VF2 (I41/amd), bands: r2scan; r²SCAN; frontier d-band width W 1.50 eV; largest hopping integral in the frontier d bands 0.219 eV; frontier d-level spread 0.08 eV
LiVSi2O6 pyroxene, bands: r2scan; r²SCAN; frontier d-band width W 0.77 eV; largest hopping integral in the frontier d bands 0.231 eV; frontier d-level spread 0.22 eV
VF4 (P21/c), bands: r2scan; r²SCAN; frontier d-band width W 0.97 eV; largest hopping integral in the frontier d bands 0.121 eV; frontier d-level spread 0.00 eV
BaCo2(PO4)2·H2O (C2), bands: r2scan; r²SCAN; frontier d-band width W 2.29 eV; largest hopping integral in the frontier d bands 0.246 eV; frontier d-level spread 1.78 eV
betaII-Li2FeSiO4, bands: r2scan; r²SCAN; frontier d-band width W 2.26 eV; largest hopping integral in the frontier d bands 0.165 eV; frontier d-level spread 1.94 eV
AgHCl3 (Pnma), bands: r2scan; r²SCAN; frontier d-band width W 1.80 eV; largest hopping integral in the frontier d bands 0.185 eV; frontier d-level spread 0.00 eV
TbCrO4 (P21/c), bands: r2scan; r²SCAN; frontier d-band width W 0.82 eV; largest hopping integral in the frontier d bands 0.109 eV; number of dimensions spanned by the strong hopping paths 1; frontier d-level spread 0.00 eV
Ti2SeBr4 (Imm2), bands: r2scan; r²SCAN; frontier d-band width W 3.83 eV; largest hopping integral in the frontier d bands 0.490 eV; number of dimensions spanned by the strong hopping paths 2; frontier d-level spread 1.45 eV
cubic KCoF3, bands: r2scan; r²SCAN; frontier d-band width W 3.19 eV; largest hopping integral in the frontier d bands 0.298 eV; frontier d-level spread 1.76 eV
RbRuO4 (Pnma), bands: r2scan; r²SCAN; frontier d-band width W 0.44 eV; largest hopping integral in the frontier d bands 0.068 eV; frontier d-level spread 0.08 eV
Li2CoBr2Cl2 (Cmmm), bands: r2scan; r²SCAN; frontier d-band width W 2.22 eV; largest hopping integral in the frontier d bands 0.164 eV; frontier d-level spread 1.62 eV
BaCuO2 (Cmcm); GGA-PBEsol; frontier d-band width W 0.91 eV; largest hopping integral in the frontier d bands 0.078 eV; frontier d-level spread 0.00 eV
MoPoCl2 (C2/m), bands: r2scan; r²SCAN; frontier d-band width W 1.37 eV; largest hopping integral in the frontier d bands 0.196 eV; number of dimensions spanned by the strong hopping paths 3; frontier d-level spread 0.18 eV
V4S9I4 (P4/nmm), bands: r2scan; r²SCAN; frontier d-band width W 0.63 eV; largest hopping integral in the frontier d bands 0.119 eV; number of dimensions spanned by the strong hopping paths 2; frontier d-level spread 0.00 eV
VSiO3 (R-3), bands: r2scan; r²SCAN; frontier d-band width W 2.47 eV; largest hopping integral in the frontier d bands 0.766 eV; frontier d-level spread 0.06 eV
tetragonal rutile VO2; GGA-PBEsol; frontier d-band width W 5.92 eV; largest hopping integral in the frontier d bands 0.521 eV; frontier d-level spread 3.26 eV
Na2CoF6 (P42/mnm), bands: r2scan; r²SCAN; frontier d-band width W 3.09 eV; largest hopping integral in the frontier d bands 0.050 eV; frontier d-level spread 2.95 eV
CsVOF3 (P4bm); GGA-PBEsol; frontier d-band width W 0.85 eV; largest hopping integral in the frontier d bands 0.109 eV; frontier d-level spread 0.00 eV
K2NiF4-type La2NiO4; GGA-PBEsol; frontier d-band width W 4.37 eV; largest hopping integral in the frontier d bands 0.467 eV; frontier d-level spread 1.55 eV
Rb2LiFeF6 (Fm-3m), bands: r2scan; r²SCAN; frontier d-band width W 2.58 eV; largest hopping integral in the frontier d bands 0.029 eV; frontier d-level spread 2.35 eV
Ruddlesden-Popper Sr3Fe2O6 (I4/mmm), bands: r2scan; r²SCAN; frontier d-band width W 5.00 eV; largest hopping integral in the frontier d bands 0.506 eV; frontier d-level spread 2.27 eV
LiMnSi2O6 (Cmce), bands: r2scan; r²SCAN; frontier d-band width W 1.25 eV; largest hopping integral in the frontier d bands 0.087 eV; frontier d-level spread 0.88 eV
CsVCl3 (P63/mmc); GGA-PBEsol; frontier d-band width W 3.07 eV; largest hopping integral in the frontier d bands 0.617 eV; number of dimensions spanned by the strong hopping paths 1; frontier d-level spread 1.23 eV
MgRhF7 (Imma); GGA-PBEsol; frontier d-band width W 0.44 eV; largest hopping integral in the frontier d bands 0.063 eV; frontier d-level spread 0.13 eV
Li2MnCl4 (Fd-3m); GGA-PBEsol; frontier d-band width W 0.59 eV; largest hopping integral in the frontier d bands 0.060 eV; frontier d-level spread 0.27 eV
CsVBr3 (P63/mmc), bands: r2scan; r²SCAN; frontier d-band width W 2.17 eV; largest hopping integral in the frontier d bands 0.502 eV; frontier d-level spread 0.09 eV
perovskite CuSeO3 (Pnma), bands: r2scan; r²SCAN; frontier d-band width W 0.73 eV; largest hopping integral in the frontier d bands 0.073 eV; number of dimensions spanned by the strong hopping paths 1; frontier d-level spread 0.00 eV
CuGeO3 (Pnma), bands: r2scan; r²SCAN; frontier d-band width W 1.70 eV; largest hopping integral in the frontier d bands 0.185 eV; number of dimensions spanned by the strong hopping paths 2; frontier d-level spread 0.00 eV
KCuGaF6 (P-421m); GGA-PBEsol; frontier d-band width W 3.27 eV; largest hopping integral in the frontier d bands 0.392 eV; frontier d-level spread 0.99 eV
spinel ZnFe2O4 (Fd-3m), bands: r2scan; r²SCAN; frontier d-band width W 3.80 eV; largest hopping integral in the frontier d bands 0.280 eV; frontier d-level spread 2.48 eV
Ca2FeO4 (P21/c); GGA-PBEsol; frontier d-band width W 4.73 eV; largest hopping integral in the frontier d bands 0.642 eV; frontier d-level spread 2.45 eV